Simulation summary

| formula | space group | measured | method | remark | enthalpy of formation [eV/atom] |
|---|---|---|---|---|---|
| Pt10PbGe | Pmmm, #47 | - | PET-MAD-S 1.6 (machine-learned potential) | - | -0.1 |
| SrAu2GaAl | I-4m2, #119 | - | r2SCAN+rVV10 | doubtful: it includes the strain energy of another functional's geometry | -0.7 |
| Sr2CaIrS6 | P21/c | - | r2SCAN+rVV10 | - | -1.5 |
| Pd3Ga7 | Im-3m, #229 | - | PBEsol | - | -0.5 |
| ZnPb4S5 | R-3m, #166 | - | MACE-MPA-0 (machine-learned potential) | - | -0.5 |
| CsKMgPb | Ama2 | - | WC | - | -0.2 |
| NbCr3CN3 | P3m1 | - | HSE06 | doubtful: it includes the strain energy of another functional's geometry | 0.0 |
| HfTaCoSi2 | I-4m2, #119 | - | r2SCAN | doubtful | -0.1 |
| KInSe2 | I-42d, #122 | - | PBEsol | - | -0.9 |
| TaWRhNi5 | Amm2, #38 | - | OFR2 | doubtful: it includes the strain energy of another functional's geometry | -0.2 |
| Ta3W2 | I4/mmm, #139 | - | BLYP | - | -0.1 |
| C5FeS5 | C2/c, #15 | - | rVV10 | - | 0.5 |
| HfTi3S8 | R-3m | - | vdW-DF3-opt1 | doubtful: it includes the strain energy of another functional's geometry | -1.5 |
| TaRuCoPt | Pmmm, #47 | - | r2SCAN | - | -0.4 |
| PbZnSe2 | Pmc2_1, #26 | - | PBEsol | - | -0.5 |
| PuFe2 | P6_3/mmc, #194 | PuFe2 (ζ): formation enthalpy = -27.3 kJ/mol, or -0.0943 eV/atom | r2SCAN | doubtful: the cells may be in different spin or electronic states, so their differences needn't come from the stated change | 0.9 |
| TiCo2IrSi5 | P3m1, #156 | - | MS-PBEl | doubtful: it includes the strain energy of another functional's geometry | -0.5 |
| NbPt6Zn | Cmmm, #65 | - | MS-B86bl | doubtful: it includes the strain energy of another functional's geometry | -0.6 |
| NbWAl10 | P312, #149 | - | r2SCAN | - | -0.2 |
| B7NP6 | I-4m2, #119 | - | PET-MAD-S 1.6+D3(BJ) (machine-learned potential) | - | -0.4 |
| cubic CoGe | - | - | PBEsol | doubtful: it includes the strain energy of another functional's geometry | -0.2 |
| Sn5Ge10Pb | P3m1 | - | AM05 | doubtful: it includes the strain energy of another functional's geometry | 0.1 |
| In2Ge | Fm-3m, #225 | - | r2SCAN | - | 0.1 |
| KRuAlH6 | P312, #149 | - | MACE-MPA-0 (machine-learned potential) | - | -0.3 |
| HfWSi | P-62m, #189 | - | LDA | doubtful: it includes the strain energy of another functional's geometry | -0.6 |
| ordered Ta0.25Nb0.75N | Cm, #8 | - | revTPSS | doubtful: it includes the strain energy of another functional's geometry | -1.2 |
| KAlHf2O6 | Amm2, #38 | - | r2SCAN+rVV10 | doubtful: it includes the strain energy of another functional's geometry | -3.2 |
| BeCu2ZrS4 | P1, #1 | - | PET-MAD-S 1.6 (machine-learned potential) | - | -1.1 |
| Ta7V | Pmmm, #47 | - | MACE-MPA-0 (machine-learned potential) | - | 0.0 |
| PbLa2ZrO6 | R32 | - | r2SCAN | - | -2.9 |
| Au6NiBi | P4/mmm, #123 | - | PBEsol | - | 0.1 |
| WMo2TaSe8 | P3m1, #156 | - | SevenNet-0 (machine-learned potential) | doubtful: it includes the strain energy of another functional's geometry | -0.7 |